Computed values

a regular O atom near the interface of HfO2 on Si(001), 0.0 Å into the Si from interface 1, the upper (001) face of Si against HfO2, total charge +1, reaction: H in a bond of the channel → H on the interface's O by HSE06 + transition-state theory with a kT/h prefactor (remark: one path at one site in one model; an end point may not be fully relaxed; the products have a lower arrangement; not checked against measurements) → log10 of the zero-point-corrected reverse rate per second (at 125 °C) 5.0, log10 of the zero-point-corrected reverse rate per second (at 400 °C) 8.5
monoclinic hafnia (P21/c), La incorporated on the Hf sublattice next to W incorporated on the Hf sublattice, charge +2, spin 1/2, about C1 symmetry, nucleus: La with 7 O at 2.30 to 2.42 Å, part of the defect, 4.38 Å from the atom with the most spin by r2SCAN on HSE06 geometries → net spin on the atom (in its Voronoi cell) 0.023 electrons
H-terminated Si0.5Ge0.5(100)-(2×1) (one H per dimer atom), band of the Ge-H stretch of GeH bonded to three Si (one mode per cell) at the reacting site before the step Si-H* + Hf(NEtMe)4 → Si-Hf(NEtMe)3* + HNEtMe, 1.2 nm² cell by GGA-PBEsol (remark: not checked against measurements; one random arrangement of the alloy; rough, from few k-points) → infrared intensity (per cell, summed over both in-plane directions) 65 km/mol
CH2 on Rh(111) in the presence of preadsorbed Cp (1.9 × 10¹⁴ cm⁻²), 1.57 nm² cell by rev-vdW-DF2 → net Bader charge on the adsorbate -0.31 e, work function change on adsorption -0.10 eV, highest harmonic wavenumber of the adsorbate 2930 cm-1
AlAs (F-43m) with Se on 3.12% of the As sites (6.8×10²⁰ cm⁻³), periodic array of neutral dopants, at the undoped r2SCAN lattice, no spin-orbit coupling by TASK on r2SCAN geometries (remark: the same calculation in HSE06 missed its lab check) → optical effective mass (undoped host with as many electrons in rigid bands) 0.388 m_e, unscreened plasma energy (undoped host with as many electrons in rigid bands) 1.56 eV
Si_3≡Si• with added SH near the interface of Si2N2O on Si(001), 1.0 Å into the Si from interface 2 by HISS (remark: one site in one model; the site was built around H, so may be tight; a lower structure may be missing; its depth differs with its charge; not checked against measurements) → binding energy (positive if bound) relative to a free SH radical (charge 0 before and after) 1.60 eV, binding energy (positive if bound) relative to a free SH radical (Fermi level at the VBM of Si) 1.52 eV, binding energy (positive if bound) relative to a free SH radical (Fermi level at mid-gap of Si) 1.60 eV, binding energy (positive if bound) relative to a free SH radical (Fermi level at the CBM of Si) 1.45 eV
amorphous InGaZnO4 with 6.9 OH/nm², band of the Ga-O stretch of OH bonded to Ga (one mode per cell) at the reacting site before the step O-Si(SiCl3)Cl2* + H2O → O-Si(SiCl3)Cl(OH)* + HCl (earlier: Si2Cl6 binds at O-H and loses Cl as HCl; SiCl3 = trichlorosilyl), 1.2 nm² cell by GGA-PBEsol (remark: one small patch, and a learned potential made the glass) → mean length of the stretching bonds 1.827 Å
adsorbate-free Ru (0001) facet, C atom (bonded to 2 H, N and C; one of 2 alike) of intact adsorbed HNEt2, coverage 0.99 per nm² by PBEsol ΔSCF on r2SCAN+rVV10 geometries (remark: its lab check passed, but had no case like this) → core-level C 1s binding energy (from the Fermi level, calibrated to one measured line) 285.50 eV
HfC (Fm-3m), Ag migration by the vacancy mechanism, on Hf's site, paired with a vacancy of Hf by optB86b-vdW on r2SCAN geometries (remark: not checked against measurements; an upper bound; a lower path may be missing; activation energies built on it missed their lab check) → migration barrier (in all three dimensions) 6.39 eV, top of the highest hop in which the guest moves (above the lowest guest-vacancy pair) 3.15 eV
Cu6Sn5 (C2/c), η′-phase structure, axes b < c < a, β = 98°, in shear on (100) along [010], other stresses relaxed by r²SCAN → strain energy (at 19% shear strain) 75.2 meV/atom, strain energy (at 21% shear strain) 89.1 meV/atom, strain energy (at 24.5% shear strain) 112.8 meV/atom
amorphous In-Zn oxide (In:Zn = 1:2), Zn atom (bonded to 4 O; 3.56 Å from the defect) at an O vacancy (charge +2; the missing O was bonded to 1 In and 3 Zn; nearest metals Zn at 2.3 Å, In at 2.4 Å, Zn at 2.8 Å, Zn at 2.9 Å and Zn at 3.0 Å) by HSE06 on r2SCAN geometries (remark: such values missed their lab check; a learned potential made the glass; the sign means little, as η is near 1) → quadrupole coupling C_Q of ⁶⁷Zn 21.4 MHz
NH2/NH-terminated amorphous Si3N4 (4.3 NH2/nm², 4.3 NH/nm²), band of the symmetric C-H stretch of CH3 bonded to N (the higher in wavenumber of 2 such; one mode per cell) at the reacting site after the step N-H* + Hf(NMe2)4 → N-Hf(NMe2)3* + HNMe2, 1.2 nm² cell by GGA-PBEsol (remark: such values missed their lab check in r2SCAN+rVV10; one small patch, and a learned potential made the glass; the product may have lower forms) → harmonic wavenumber 2889 cm-1
Si(111) bearing one H on each top Si atom, 7.8 per nm² of these then exchanged for F, one impact of a neutral 25 eV Ar atom, incident along the normal, on a line that passes 1.72 Å from F 1.6 Å above the top and 1.72 Å from Si at the top, slab at 0 K, depths below the host's highest atom, negative above it by r2SCAN molecular dynamics (remark: one trajectory, not a mean) → distance from the projectile to its nearest atom (at 39.3 fs) 1.61 Å, distance from the projectile to its nearest atom (at 45.3 fs) 1.81 Å, distance from the projectile to its nearest atom (at 109.6 fs) 2.84 Å, distance from the projectile to its nearest atom (at 157.6 fs) 2.90 Å, distance from the projectile to its nearest atom (at 205.6 fs) 3.00 Å, distance from the projectile to its nearest atom (at 253.6 fs) 3.59 Å
gas-phase reaction [ZnHMe]2 → 2 ZnHMe by a collision-limit estimate on CCSD(T)//PBE0-D3(BJ) (remark: not checked against measurements) → log10 of an upper bound on the high-pressure rate constant in s⁻¹ (200 °C) 11.2, log10 of an upper bound on the high-pressure rate constant in s⁻¹ (300 °C) 12.2, log10 of an upper bound on the high-pressure rate constant in s⁻¹ (400 °C) 12.8
unmodified GaN (10-10) surface, ordered monolayer of the thiol C10H5F17S (R-SH → RS* + H*, R = 1H,1H,2H,2H-perfluorodecyl, H* on a surface anion), 2.03 molecules per nm², 1 per cell by BEEF-vdW on rev-vdW-DF2 geometries (remark: not checked against measurements) → reaction energy per molecule (from the uncoated surface and the gas, negative if favourable) -3.25 eV
MoCl5* dissociation to MoCl4* + Cl* on CO/Mo(321) with 7.2 CO species/nm², 1.11 nm² cell by harmonic transition-state theory on optB88-vdW//rev-vdW-DF2 (remark: the same calculation in rev-vdW-DF2 missed its lab check on clean surfaces' barriers; the layer rearranges into a higher form than its reference, and a lower one may exist; it may split as it lands; may be too fast, as any rise to the separated fragments isn't counted) → log10 of the forward rate constant in s⁻¹ (200 °C) 11.0, log10 of the forward rate constant in s⁻¹ (300 °C) 11.3, log10 of the forward rate constant in s⁻¹ (400 °C) 11.5
(001)-oriented SrTiO3/CaTiO3 perovskite superlattice, 3 and 1 cation planes in turn, stress-free by GGA-PBEsol (remark: not checked against measurements) → energy relative to 0.75 perovskite SrTiO3 + 0.25 perovskite CaTiO3 31.1 meV per formula unit
clean hexagonal La2O3(0001), ordered monolayer of the sulfonic acid C10H5F17O3S (R-SO3H → RSO3* + H*, R = 1H,1H,2H,2H-perfluorodecyl, H* on a surface anion), 3.74 molecules per nm², 2 per cell by optB88-vdW on rev-vdW-DF2 geometries (remark: not checked against measurements; includes a rearrangement of the surface) → reaction energy per molecule (from the uncoated surface and the gas, negative if favourable) -3.89 eV
HZO (Pc), Al incorporated on the Hf sublattice next to Ti incorporated on the Hf sublattice, polar orthorhombic phase, Hf and Zr in alternate (001) planes, charge 0, spin 1/2, about C1 symmetry, nucleus: Hf with 7 O at 2.05 to 2.30 Å, 3.61 Å from the atom with the most spin by PBEsol on HSE06 geometries (remark: a lower, rearranged state exists) → net spin on the atom (in its Voronoi cell) 0.002 electrons
the aqueous equilibrium [In(C2H3O2)2(H2O)4]⁺ + C2H3O2⁻ ⇌ [In(C2H3O2)3(H2O)3] + H2O, ligand, in any protonation state: acetate by r2SCAN-D4/SMD//B3LYP-D4 with no outer waters (remark: the same calculation in ωB97M-V/SMD missed its lab check; the method's mean absolute error on like measurements is 10.1 log units) → log10 of the binding constant at 25 °C 9.6
SiO2/GaN (polar faces), N atom (bonded to 1 Si at 1.88 Å and 3 Ga at 1.91 to 1.97 Å; bonded to the added Si; 1.5 Å into the GaN from the interface at the Ga face (0001) of GaN) at a Ga dangling bond (backed by three N) with Si in place of the Ga (charge 0; 0.6 Å into the GaN from the interface at the Ga face (0001) of GaN) in a stack by PBEsol ΔSCF on HSE06 geometries (remark: atoms' shifts narrowly missed their lab check; one small model of the interface) → core-level N 1s binding-energy shift (relative to the mean line inside the GaN without the defect) -0.24 eV, initial-state part of the N 1s shift (relative to the mean line inside the GaN without the defect) -0.30 eV, final-state (screening) part of the N 1s shift (relative to the mean line inside the GaN without the defect) 0.06 eV
In2O3 in the amorphous phase, O atom (bonded to 4 In; 2.85 Å from the defect) at interstitial H (charge +1; as a hydroxyl; nearest metals In at 2.5 Å, In at 2.6 Å, In at 2.7 Å, In at 2.8 Å and In at 2.9 Å) by LAK on r2SCAN geometries (remark: such values missed their lab check; a learned potential made the glass) → quadrupole coupling C_Q of ¹⁷O -0.57 MHz
corundum (aluminum oxide), Zn incorporated on the Al sublattice next to Zr incorporated on the Al sublattice, in its lowest form at each charge by HSE06 (remark: the supercell may bias an open shell's anisotropy; not checked against measurements) → change in formation energy at a hydrostatic volume change of -1.5% (charge +1, Fermi level at the valence band top) 393 meV, change in formation energy at a hydrostatic volume change of +1.5% (charge +1, Fermi level at the valence band top) -385 meV, change in formation energy at -2% biaxial strain in the (001) plane (charge +1, Fermi level at the valence band top) 946 meV, change in formation energy at +2% biaxial strain in the (001) plane (charge +1, Fermi level at the valence band top) -728 meV, change in formation energy at -1% strain under uniaxial stress along [100] in the most favourable orientation (charge +1, Fermi level at the valence band top) 156 meV, change in formation energy at +1% strain under uniaxial stress along [100] in the most favourable orientation (charge +1, Fermi level at the valence band top) -147 meV
alpha-quartz silicon dioxide, Zr incorporated on the Si sublattice next to the K interstitial, charge 0, spin 1/2, about C1 symmetry, nucleus: Zr with 4 O at 1.98 to 2.03 Å, part of the defect and with the most spin by r2SCAN on HSE06 geometries (remark: hardly checked against measurements for such a metal; this charge is never the stable one; much of the isotropic part may be the PAW potential's error; the isotropic part is numerically unsure by about 3 MHz; the orbital term is left out, and may be large; the isotropic part lacks core polarization; in a test radical the isotropic part was over 25% off the all-electron value) → isotropic ⁹¹Zr hyperfine coupling a -374 MHz